r2SCAN+rVV10 run on AuScS2 [R-3m, rhombohedral] finished: magnetization M = 0.00 Bohr magnetons per atom
HSE run on GeSiS4 [I-4] finished: magnetization M = 0.00 Bohr magnetons per atom
r2SCAN+rVV10 run on CoHf3Ti3TaO16 [P1, triclinic] finished: magnetization M = 0.00 Bohr magnetons per atom
r2SCAN+U run on PbY4Ni3O14 [R-3m] finished: magnetization M = 0.00 Bohr magnetons per atom
r²SCAN run on Na9Ho8F33 [P1, triclinic] (remark: 4f moments left out) finished: magnetization M = 0.00 Bohr magnetons per atom
r²SCAN run on TiMoSi4 [F222, orthorhombic] finished: magnetization M = 0.00 Bohr magnetons per atom
r²SCAN run on Li2BeNb4O8 [R-3m, rhombohedral] finished: magnetization M = 0.00 Bohr magnetons per atom
HSE06+D3 run on AgHg2GaTe4 [I-42m, tetragonal] finished: magnetization M = 0.00 Bohr magnetons per atom
r2SCAN+U run on LaPrGd2Cu2TiO10 [P2_1, monoclinic] (remark: 4f moments left out) finished: magnetization M = 0.00 Bohr magnetons per atom
r²SCAN run on Fe2Ga [Cmmm, orthorhombic] finished: magnetization M = 1.71 Bohr magnetons per atom
r2SCAN+U run on Nb3VO6 [C222_1, orthorhombic] (remark: the magnetic order is undecided) finished: magnetization M = 0.20 Bohr magnetons per atom
r²SCAN run on PbGeF6 [R-3] finished: magnetization M = 0.00 Bohr magnetons per atom
r²SCAN run on Na2Hf2Sb2O [I4/mmm, tetragonal] finished: magnetization M = 0.00 Bohr magnetons per atom
r²SCAN run on CrB-type HfAl [Cmcm] finished: magnetization M = 0.00 Bohr magnetons per atom
GGA-PBEsol run on Rb3Cu5Se5 [C222_1, orthorhombic] finished: magnetization M = 0.00 Bohr magnetons per atom
r²SCAN run on BaPdSi3 [I4mm] finished: magnetization M = 0.00 Bohr magnetons per atom
r2SCAN+D4 run on BiSbO3 [Pnma, orthorhombic] finished: magnetization M = 0.00 Bohr magnetons per atom
r²SCAN run on YGeI [P-3m1, trigonal] finished: magnetization M = 0.00 Bohr magnetons per atom
r²SCAN run on Rh3GaPb2 [P6/mmm, hexagonal] finished: magnetization M = 0.00 Bohr magnetons per atom
r2SCAN+U run on Ta5V7O24 [Pm, monoclinic] (remark: the magnetic order is undecided) finished: magnetization M = 0.00 Bohr magnetons per atom
r2SCAN+rVV10 run on Mo2SiSe4S2 [P-3m1, trigonal] finished: magnetization M = 0.00 Bohr magnetons per atom
r²SCAN run on CoPd2Be15 [P3m1, trigonal] finished: magnetization M = 0.00 Bohr magnetons per atom
GGA-PBEsol run on Ti4MoCN4 [I4/mmm, tetragonal] finished: magnetization M = 0.00 Bohr magnetons per atom
r2SCAN+U run on LiScMo3O8 [P6_3mc, hexagonal] finished: magnetization M = 0.00 Bohr magnetons per atom